DFT results

Formula & Symmetry & Case & Method & Result & measured \\
\hline
ZnSbAs & P3m1 & - & PBEsol & ρ 6.897 g/cm³; ⟨dNN⟩ 2.684 Å; lattice parameter a 3.848 Å; c-axis length 4.920 Å; ⟨d⟩ from the Zn site to its 6 NNs 2.729 Å & - \\
Y6ScBN8 & P2/m, No. 10 & - & r2SCAN & ρ 5.442 g/cm³; ⟨dNN⟩ 2.282 Å; lattice parameter a 5.997 Å; length of lattice vector b 3.282 Å; c-axis length 10.97 Å; conventional unit cell angle β 97.87 deg & - \\
Ag2BiGaS4 & I-42m, No. 121 & - & r2SCAN & ρ 5.264 g/cm³; ⟨dNN⟩ 2.409 Å; lattice parameter a 5.835 Å; c-axis length 11.54 Å; ⟨d⟩ from the Bi site to its 4 NNs 2.723 Å & - \\
1T-chromium disulfide & - & - & rev-vdW-DF2 & ρ 3.838 g/cm³; ⟨dNN⟩ 2.339 Å; lattice parameter a 3.309 Å; c-axis length 5.300 Å; ⟨d⟩ from the Cr site to its 6 NNs 2.339 Å & - \\
Ti5Ir6Cu & Immm, No. 71 & - & r2SCAN & ρ 13.82 g/cm³; ⟨dNN⟩ 2.620 Å; lattice parameter a 4.131 Å; length of lattice vector b 6.852 Å; c-axis length 12.36 Å; average Ir-site bond length (first coordination sphere) 2.838 Å & - \\
Ta2CrCo & P4/mmm, No. 123 & - & r2SCAN & ρ 13.75 g/cm³; ⟨dNN⟩ 2.645 Å; lattice parameter a 3.082 Å; c-axis length 6.011 Å; ⟨d⟩ from the Co site to its 8 NNs 2.652 Å & - \\
SrTaNiAs2 & I-4m2, No. 119 & - & PBEsol & ρ 7.881 g/cm³; ⟨dNN⟩ 2.652 Å; lattice parameter a 3.934 Å; c-axis length 12.99 Å; ⟨d⟩ from the Ta site to its 4 NNs 2.499 Å & - \\
ordered Cs1.5K0.5PdH2 & Amm2, No. 38 & - & PBEsol & ρ 4.443 g/cm³; ⟨dNN⟩ 2.223 Å; lattice parameter a 6.129 Å; length of lattice vector b 6.140 Å; c-axis length 13.00 Å; ⟨d⟩ from the K site to its 5 NNs 3.072 Å & - \\
Pb4Zr3O10 & I4/mmm, No. 139 & - & HSE06 & ρ 8.310 g/cm³; ⟨dNN⟩ 2.209 Å; lattice parameter a 4.149 Å; c-axis length 29.31 Å; average Pb-site bond length (first coordination sphere) 2.884 Å & - \\
La2ZrSn2 & Immm, No. 71 & - & r2SCAN & ρ 6.587 g/cm³; ⟨dNN⟩ 3.123 Å; lattice parameter a 4.550 Å; length of lattice vector b 6.663 Å; c-axis length 10.08 Å; ⟨d⟩ from the Zr site to its 4 NNs 2.927 Å & - \\
ordered PtGe0.5Sn0.5 & Amm2, No. 38 & - & r2SCAN & ρ 12.84 g/cm³; ⟨dNN⟩ 2.657 Å & - \\
CaAl2Sb2 & R-3m, No. 166 & - & r2SCAN & ρ 3.924 g/cm³; ⟨dNN⟩ 2.755 Å; lattice parameter a 4.315 Å; c-axis length 26.58 Å; ⟨d⟩ from the Sb site to its 3 NNs 2.722 Å & - \\
LaCd2SiN & Cmcm & - & r2SCAN & ρ 6.766 g/cm³; ⟨dNN⟩ 2.422 Å; lattice parameter a 3.934 Å; length of lattice vector b 13.38 Å; c-axis length 7.568 Å; average Cd-site bond length (first coordination sphere) 2.244 Å & - \\
Al7P2NSb4 & R3m, No. 160 & - & r2SCAN & ρ 3.732 g/cm³; ⟨dNN⟩ 2.386 Å; lattice parameter a 4.060 Å; c-axis length 70.31 Å; ⟨d⟩ from the N site to its 4 NNs 2.251 Å & - \\
SnHg2ZnTe4 & P-4m2, No. 115 & - & HSE06 & ρ 6.303 g/cm³; ⟨dNN⟩ 2.821 Å; lattice parameter a 4.593 Å; c-axis length 13.68 Å; ⟨d⟩ from the Sn site to its 4 NNs 3.094 Å & - \\
dimolybdenum nitride & P42/mnm, No. 136 & - & r2SCAN & ρ 9.220 g/cm³; ⟨dNN⟩ 2.016 Å; lattice parameter a 5.050 Å; c-axis length 2.908 Å; ⟨d⟩ from the Mo site to its 3 NNs 2.091 Å & Mo2N (phase not stated): density 9.46 g/cm³ \\
BiInS3 & Cmc21, No. 36 & - & r²SCAN+D3(BJ) & ρ 5.228 g/cm³; ⟨dNN⟩ 2.524 Å; lattice parameter a 4.059 Å; length of lattice vector b 20.06 Å; c-axis length 6.554 Å; ⟨d⟩ from the Bi site to its 6 NNs 2.818 Å & - \\
C6H16B2Cl4N2 & P-1, No. 2 & - & HSE06+D3 & ρ 1.552 g/cm³; ⟨dNN⟩ 1.247 Å; lattice parameter a 6.420 Å; length of lattice vector b 6.931 Å; c-axis length 7.883 Å; ⟨d⟩ from the B site to its 4 NNs 1.719 Å & - \\
HfSe & P63/mmc, No. 194 & - & PBEsol & ρ 11.43 g/cm³; ⟨dNN⟩ 2.705 Å; lattice parameter a 3.416 Å; c-axis length 7.404 Å; ⟨d⟩ from the Hf site to its 6 NNs 2.705 Å & - \\
Ni2N & P42/mnm & - & r2SCAN & ρ 7.577 g/cm³; ⟨dNN⟩ 1.890 Å; lattice parameter a 4.530 Å; c-axis length 2.806 Å; ⟨d⟩ from the Ni site to its 3 NNs 1.911 Å & - \\
Ni4Rh5Cu & P4/mmm, No. 123 & - & r2SCAN & ρ 10.99 g/cm³; ⟨dNN⟩ 2.556 Å; lattice parameter a 2.640 Å; c-axis length 17.62 Å; ⟨d⟩ from the Rh site to its 12 NNs 2.591 Å & - \\
Cu3Bi & Pmmn & - & r2SCAN & ρ 10.28 g/cm³; ⟨dNN⟩ 2.561 Å; lattice parameter a 4.175 Å; length of lattice vector b 5.413 Å; c-axis length 5.712 Å; ⟨d⟩ from the Bi site to its 12 NNs 2.986 Å & - \\
CsVSe2 & C2/c & spins alternating (110) planes & PBEsol & ρ 4.458 g/cm³; ⟨dNN⟩ 2.676 Å & - \\
Ti2NbHfSi4 & Pmmm, No. 47 & - & r2SCAN & ρ 6.402 g/cm³; ⟨dNN⟩ 2.618 Å; lattice parameter a 3.647 Å; length of lattice vector b 4.495 Å; c-axis length 7.588 Å; ⟨d⟩ from the Hf site to its 12 NNs 2.838 Å & - \\